DFT results

When a (0001) slab of hexagonal Tc3Ge (space group P63/mmc) is calculated with DFT-r2SCAN, the surface energy σ is 1.59 J/m2.